DFT results

An ordered monolayer of the thiol C12H26S (R-SH → RS* + ½ H2, R = dodecyl) on bare Ag(111) was studied in r²SCAN+rVV10 on rev-vdW-DF2 geometries (remark: this kind of calculation missed its lab check; without the metal adatoms that real thiolates bind), where its packing density with the lowest energy per molecule (out of 3.97, 4.63 and 5.56) equals 3.97 molecules/nm².
Within PBE0-D3(BJ)//ωB97X-D3(BJ), the gas-phase dissociation AlMePh → AlMe + Ph (remark: not checked against measurements) is found to have a bond dissociation energy at 0 K of 2.40 eV.
the polar Pca2₁ phase of Hf0.5Zr0.5O2 with 6.25 cat.% Ce (polar-phase (111) in-plane lattice, ε_∥ = +3%, this phase in its lowest-energy epitaxial orientation, single quasirandom Hf15Zr15Ce2O64 supercell) was studied in r²SCAN+rVV10, where its mean Bader charge of Ce equals 2.42 e, its mean Bader charge of Hf equals 2.73 e, its mean Bader charge of Zr equals 2.69 e and its mean Bader charge of O equals -1.35 e.
the Mo(901) surface [Im-3m] (unreconstructed (100) vicinal) was studied in PBEsol (remark: not checked against measurements), where its surface energy equals 3.58 J/m². In experiments on Mo (Im-3m), the mean surface energy is 1.96 J/m² (at melting point).
single Cu atom on free-standing monolayer 1H-WSe2 with a single W vacancy was studied in r²SCAN+rVV10 (remark: not checked against measurements; assumes that the spin changes freely; leaving the opening costs more), where its barrier to pass through the sheet from where it lands (from above) equals 0.17 eV and its barrier to pass through the sheet from where it lands (from below) equals 0.17 eV.
an isolated neutral B–Nb atom pair (lowest-energy state found, with respect to the isolated atoms) was studied in scalar-relativistic LDA (remark: not checked against measurements), where its interaction energy (1.5 Å apart) equals -2.195 eV and its interaction energy (1.6 Å apart) equals -3.304 eV.
Within r2SCAN, an O vacancy in amorphous InGaZnO4 (168-atom sample no. 1) (remark: a learned potential made the glass; not checked against measurements) is found to have a long-range migration barrier from the deepest site (charge +2) of 1.54 eV.
Within ωB97M-V//r²SCAN+rVV10, the ligand transfer F* + BCl3 → Cl* + BFCl2, which hands Cl to the added Al atom (originally bonded to 5 F; already with 2 Cl in place of as many F) on α-AlF3(01-12) with one extra AlF3 formula unit (surface area of 1.92 nm² per cell) (remark: not checked against measurements; a state may be metastable) is found to have a reaction energy (from the separated reactants to the separated products, in the surface's lowest form found) of -0.22 eV.
Within ωB97M-V//ωB97X-D3(BJ), the IrH⁻ + CO channel of dissociative attachment to IrH(CO) in the gas phase (remark: not checked against measurements) is found to have a thermochemical threshold energy at 0 K of 0.95 eV.
SiCl4 adsorbed on the bare a-HfO2 surface (a = amorphous) (coverage 0.84 per nm², reacted: split into SiCl2 (on O) and 2 × Cl (on Hf), 2 Si-Cl bonds opened) was studied in ωB97M-V//r²SCAN+rVV10 (remark: not checked against measurements; one small patch, and a learned potential made the glass; other products may be lower), where its reactive adsorption energy from the gas (negative if exothermic) equals -3.43 eV.
Within HISS + transition-state theory with a kT/h prefactor, a Ga dangling bond (two As and one O neighbours) near the interface of Al2O3 on Ga-terminated GaAs(001) (0.5 Å into the GaAs from interface 2, the lower cation-terminated (001) face of GaAs against Al2O3, total charge 0, reaction: Ga• + H2 → Ga-H + H) (remark: one path at one site in one model; the released atom ends up bonded, not free; not checked against measurements) is found to have a log10 of the zero-point-corrected forward rate per second (at 125 °C) of 6.1, a log10 of the zero-point-corrected forward rate per second (at 400 °C) of 9.1, a log10 of the zero-point-corrected reverse rate per second (at 125 °C) of 4.5 and a log10 of the zero-point-corrected reverse rate per second (at 400 °C) of 8.2.
interstitial oxygen in amorphous gallium zinc oxide (Ga:Zn = 1:5) (at a site where it relaxes in charge state 0 to a peroxide ion, with O–Zn bonds of 2.01, 2.05 and 2.08 Å on one O and 2.00 and 2.14 Å on the other) was studied in r2SCAN (remark: a learned potential made the glass; not checked against measurements, and a related check on crystals missed; one site in one model; includes a lasting rearrangement of the glass), where its transition level above valence band (0/-2) equals 0.48 eV.
Within PBE0-D3(BJ)//ωB97X-D3(BJ), the gas-phase dissociative electron attachment e⁻ + AlH2(NEt2) → AlH2 + NEt2⁻ (remark: not checked against measurements) is found to have a thermochemical threshold energy at 0 K of 3.20 eV.
the gas-phase reaction Cu(triaz) → Cu + triaz (triaz: 1,3-diisopropyltriazenido) was studied in ωB97M(2)//PBE0-D3(BJ) (remark: not checked against measurements), where its bond dissociation enthalpy at 298 K equals 278.8 kJ/mol.
Within r²SCAN+rVV10, a Hf atom (in Cl3Hf; bonded to 3 Cl, and to 2 O of the surface) of the adsorbed product of the step O-H* + HfCl4 → O-HfCl3* + HCl on am-SiO2 with a surface OH concentration of 4.1 per nm² (at a coverage of 0.69/nm²) (remark: one small patch, and a learned potential made the glass; the surface is metastable, as it has a lower form; the product may have lower forms) is found to have a shortest bond length Hf-Cl of 2.30 Å, a longest bond length Hf-Cl of 2.40 Å, a shortest bond length Hf-O (to the surface) of 1.96 Å, a longest bond length Hf-O (to the surface) of 2.21 Å and a height above the adsorbate-free surface's top heavy atom of 1.2 Å.
the gas-phase dissociative ionization e⁻ + AsH(OMe) → As(OMe)⁺ + H + 2 e⁻ was studied in CCSD(T)//ωB97X-D3(BJ) (remark: not checked against measurements), where its thermochemical threshold energy at 0 K equals 10.82 eV.
Within HSE06 ΔSCF on r²SCAN+rVV10 geometries, a Si atom (in Cl5Si2; bonded to 2 Cl and Si, and to Si of the surface) of reacted Si2Cl6 (split into Cl5Si2 (on Si) and Cl (on Si)) on Si(100)-p(2×2) (clean, buckled dimers) (at a coverage of 0.85/nm²) (remark: not checked against measurements; other products may be lower) is found to have a core-level Si 2p3/2 binding-energy shift (relative to Si bonded to 3 Cl and Si in gaseous Si2Cl6) of -2.47 eV.
Te on C's site in 4H-SiC [P63mc] (4H polytype, quasi-cubic (k) C site, charge +2, no free-carrier scattering, averaged over directions) was studied in r²SCAN + T-matrix and Boltzmann transport (remark: this method missed its lab check on dopants that give free carriers; the defect's scattering is probably a little low), where its threshold defect concentration (lowering the lattice thermal conductivity at 300 K by 10%) equals 1.1e+18 cm⁻³ and its threshold defect concentration (lowering the lattice thermal conductivity at 300 K by 50%) equals 3.4e+19 cm⁻³.
Within RPBE on rescaled r²SCAN geometries, Cl trapped at a vacancy of Zr in ZrN [Fm-3m] (remark: not checked against measurements; the small cell strains the interstitial, raising its energy) is found to have a log10 of the vacancies per host atom needed to trap half of the Cl (100 °C) of -42.3, a log10 of the vacancies per host atom needed to trap half of the Cl (400 °C) of -23.7 and a log10 of the vacancies per host atom needed to trap half of the Cl (800 °C) of -15.0.
a free-standing (001) film of 6 cation layers cut from tetragonal (P42/nmc) ZrO2 (indexed on a 3.6 × 3.6 × 5.2 Å cell, with 2 × (O replaced by NH) on each face per 26 Å² cell) was studied in r²SCAN+rVV10 (remark: the same calculation in HSE06 missed its lab check; sensitive to the arrangement of H; the k-mesh can miss a band edge), where its ionisation energy (from the bulk band edge, mean of both faces) equals 6.16 eV.
Within PBEsol, the band of the O-H stretch of OH bonded to two Al (the higher in wavenumber of 2 such; one mode per cell) at the reacting site before the step O-H* + SiH3(NSi2H6) → O-SiH3* + disilazane on hydroxylated (0001) surface of α-Al2O3 at a bridging OH coverage of 15.3 nm⁻² (in-plane cell area of 1.4 nm²) (remark: not checked against measurements) is found to have an infrared intensity (per cell, field normal to the surface) of 12 km/mol.
the reaction Ru(EtCp)* + O* → Ru(cyclo[C(CH2CH2)CHCHCHCH])* + OH* on Ru(10-11) was studied in RPBE//rev-vdW-DF2, where its activation barrier from the separately adsorbed reactants equals 1.78 eV.
the protonolysis reaction IrF6 + HN(CH3)2 → Ir(N(CH3)2)F5 + HF in the gas phase was studied in transition-state theory with Eckart tunneling on ωB97M-V//ωB97X-D3(BJ) (remark: this method missed its lab check on rates; needs a change of spin, so may be far slower; strong spin-orbit coupling is left out), where its log10 of the reaction probability per collision (100 °C, quartet path, high-pressure limit) equals -3.5, its log10 of the reaction probability per collision (200 °C, quartet path, high-pressure limit) equals -3.4, its log10 of the reaction probability per collision (300 °C, quartet path, high-pressure limit) equals -3.3 and its log10 of the reaction probability per collision (400 °C, quartet path, high-pressure limit) equals -3.2.
Within rev-vdW-DF2, solid C2H4Cl6Ge2 (SMILES [Cl][Ge]([Cl])([Cl])[CH2][CH2][Ge]([Cl])([Cl])[Cl]) (molecular crystal, P21/c symmetry, primitive-cell Z = 2, hypothetical structure with the Si analogue as template) is found to have a mean Ge-Cl bond length of 2.154 Å, a mean Ge-C bond length of 1.965 Å, a shortest intermolecular Cl-Cl contact of 3.33 Å, a shortest intermolecular Ge-Cl contact of 4.17 Å and a shortest intermolecular Cl-C contact of 3.81 Å.
The etch step *GeF + *O + HF(g) + H2O(g) → *GeF-F + *O-H + H2O(g) (HF splitting its H-F bond over GeF and O, with H2O as the proton's relay) on fluorine-covered rutile GeO2(110) slab with 5.6 atop and 5.6 bridge-site F atoms per nm² (surface area of 1.07 nm² per cell) was studied in r²SCAN+rVV10 (remark: other bonds change too; sensitive to the slab's thickness), where its zero-point correction to the activation barrier (from the adsorbed state) equals -0.02 eV, its zero-point correction to the transition-state energy (relative to the separated reactants) equals 0.14 eV and its zero-point correction to the reaction energy (from the separated reactants to the separated products) equals 0.10 eV.
A Na dopant on a Ga site (Na_{Ga}) in zinc-blende GaAs [F-43m] (q = -2, defect density 1×10²⁰ cm⁻³, RTA at 300 K, without phonon-carrier scattering) was studied in HSE06 (partly with r²SCAN force constants) + T-matrix and Boltzmann transport (remark: the same calculation in r2SCAN missed its lab check on dopants that give free carriers; the defect's scattering is probably a little low), where its phonon frequency (below which 50% of the heat is carried) equals 2.1 THz and its phonon mean free path (below which 50% of the heat is carried) equals 93 nm.
Within one-shot HSE06 on r²SCAN+rVV10 orbitals and geometries, a freestanding Hf0.5Zr0.5O2 membrane with (001) faces and 3 cation layers, derived from the polar oIII polymorph (Pca2_1) (polar axis: c, ordering: alternate Hf and Zr planes, adsorbates per 26 Å²: 1 OH⁻ on positive face, 1 H⁺ on negative face) (remark: not checked against measurements; sensitive to the arrangement of H; the k-mesh can miss a band edge) is found to have an electron affinity (from the bulk band edge, polarization's positive face) of 1.88 eV and an electron affinity (from the bulk band edge, polarization's negative face) of 2.17 eV.
Within ωB97X-D3(BJ), gaseous AgCl(N2)⁺ (doublet, cation of: chloro(dinitrogen)silver) is found to have a zero-point energy of 0.211 eV, a lowest harmonic wavenumber of 34 cm-1 and a highest harmonic wavenumber of 2515 cm-1.
crystalline InAs (F-43m) containing 6.25 C_As impurities per hundred As sites (1.1×10²¹ cm⁻³) (ordered neutral dopants, r2SCAN+rVV10 lattice parameters of the pristine host, spin-orbit coupling neglected) was studied in r2SCAN (remark: not checked against measurements; the doped cell's gap is inverted), where its shift of the valence band edge on doping (aligned at the host's cores) equals 0.049 eV, its spectral weight kept by the valence band edge equals 97 %, its share of the valence band edge on C equals 4.2 %, its shift of the conduction band edge on doping (aligned at the host's cores) equals -0.103 eV, its spectral weight kept by the conduction band edge equals 96 % and its share of the conduction band edge on C equals 3.7 %.
the aqueous Si(SiH3)3–Br + H2O reaction (Si–Br cleavage, cluster model of Si following a halogen etch) (3 additional explicit water molecules, pure water, associative mechanism) was studied in LC-ωPBE-D3(BJ)/SMD//B3LYP-D4 (remark: this method missed its lab check), where its Gibbs energy of the reactant complex relative to the separated reactants (25 °C) equals 20.8 kJ/mol, its Gibbs energy of the intermediate relative to the separated reactants (adduct, 25 °C) equals 13.0 kJ/mol, its Gibbs energy of the second transition state relative to the separated reactants (Si-Br breaks and H transfer, 25 °C) equals 17.4 kJ/mol and its Gibbs energy of the product complex relative to the separated reactants (25 °C) equals 3.5 kJ/mol.
Within r²SCAN with HSE06 band edges, Ni at an interstitial site (Ni_{i}) in zinc-blende GaP [F-43m] (remark: a lower state may be missing) is found to have a highest stable charge of 1 e and a lowest stable charge of 0.00 e.
atomic H adsorbed on Ge(100)-(2×1), with one H on each dimer atom (coverage 0.78 per nm², reacted: H2 (with H from the surface, unbound)) was studied in r²SCAN+rVV10 (remark: not checked against measurements; other products may be lower), where its reactive adsorption energy from the gas (negative if exothermic) equals -1.53 eV.